Simulation summary

* InNaO₄Sn [I4̄]: TASK computed band gap 3.6 eV
* Al₄CuW [I4/mmm]: PET-MAD-S 1.6 (machine-learned potential) bulk modulus 103 GPa
* C₄HfNbTa₂ [P4/mmm]: r2SCAN+rVV10 computed band gap 0.0 eV
* Au₂BaMg₂ [I4/mmm]: PBEsol phonon-limited resistivity at 300 K 14 μΩ cm